Computed values

We ran rev-vdW-DF2 on Mo2SSeTe2 (space group P3m1) and found that its Voigt–Reuss–Hill shear modulus is 32.81 GPa, its Young's modulus E in the Hill approximation is 79.49 GPa, its elastic tensor component C11 is 158.2 GPa, its elastic tensor component C12 is 36.75 GPa and its elastic tensor component C13 is 11.66 GPa.
When SrCd2YTe4 (space group P2/m) is calculated with MACE-MPA-0 (machine-learned potential), the mean atomic volume is 32.8 Å3/atom.